Simulation summary

Mo7Ti [P4/mmm]; DFT-HSE06 (remark: without LO-TO splitting); highest phonon wavenumber at q = 0 (without LO–TO splitting): 312 cm-1
GaRhFeZr [F-43m], external pressure of 6 GPa; MS-B86bl; volume per atom: 14.2 Å³/atom
GaMoSb [I4mm]; DFT-HSE06; calculated band gap: 0.00 eV
ZrHf2S2Se4 [P3m1]; HSE12s; calculated band gap: 1.06 eV
ZnAu2 [Cmc2_1]; r2SCAN-L (remark: doubtful: it includes the strain energy of another functional's geometry); formation enthalpy: -0.12 eV per atom
Ga3BP3Bi [Amm2]; r2SCAN+D3(BJ); harmonic average of the effective mass of holes over crystal directions: 0.152 m₀
Re2NiO8 [P-3m1]; RS-DDH; calculated band gap: 5.65 eV
Cu2CaO4 [Pmna]; DFT-HSE06; calculated band gap: 2.43 eV
Pd6TaMg [P4/mmm]; PET-OMAD-S (machine-learned potential); formation enthalpy: -0.58 eV per atom
CaNi [P63/mmc]; PBEsol+DMFT; long-time d-shell moment in the paramagnet (maximum over sites): 0.136 μ_B; largest unscreened (instantaneous) d-shell local moment: 0.889 μ_B; ratio of the quasiparticle effective mass to the band mass: 1.353
Al2GaP2As [Imm2]; DFT-PBEsol; K0: 81 GPa
ordered VW0.5Mo0.5 [Fm-3m]; DFT-r2SCAN; electronic density of states near the Fermi level (within about 0.2 eV): 0.782 states/eV per atom; ⟨vF⟩: 5.866 10⁵ m/s